crystal & case & functional & remark & surface-normal component of the infrared intensity per cell [km/mol] \\
\hline
(101) surface of α-cristobalite SiO$_{2}$ with 4.9 Q³ silanols/nm² & band of the bend of OH bonded to Hf (the lower in wavenumber of 2 such; one mode per cell) at the reacting site after the step O-Hf(C5H5)(OH)2* + H2O → O-Hf(OH)3* + CpH (earlier: HfCp(NMe2)3 binds at O-H and loses NMe2 as HNMe2, then H2O replaces the grafted group's NMe2 with OH, releasing HNMe2 (twice)), simulation cell of 1.6 nm² & rev-vdW-DF2 & not checked against measurements; the product may have lower forms & 13 \\
amorphous InGaZnO$_{4}$ surface model (OH coverage = 6.9 nm⁻²) & band of the Ga-O stretch of O bonded to Ga and Si (one mode per cell) at the reacting site before the step O-SiH2(NHtBu)* + H2O → O-SiH2(OH)* + tBuNH2 (earlier: SiH2(NHtBu)2 binds at O-H and loses NHtBu as tBuNH2), simulation cell of 1.2 nm² & r2SCAN+rVV10 & not checked against measurements; one small patch, and a learned potential made the glass & 0.9 \\
AlN(10$\bar{1}$0) fully covered with Al–NH$_{2}$ and N–H groups (one adsorbate per top-layer Al or N) & band of the Al-N stretch of NH bonded to Al and Mo (mixed with the Mo-N stretch of NH bonded to Al and Mo; one mode per cell) at the reacting site after the step N-H* + MoO2Cl2 → N-MoO2Cl* + HCl, simulation cell of 0.9 nm² & rev-vdW-DF2 & not checked against measurements; the product may have lower forms & 61 \\
β-Si$_{3}$N$_{4}$(10$\bar{1}$0) with NH$_{2}$ and NH coverages of 4.5 and 4.5 nm⁻² & band of the rock of NH2 bonded to Si (4 modes per cell) at the reacting site before the step N-H* + Hf(NMe2)4 → N-Hf(NMe2)3* + HNMe2, simulation cell of 1.3 nm² & r2SCAN+rVV10 & not checked against measurements & 1.0 \\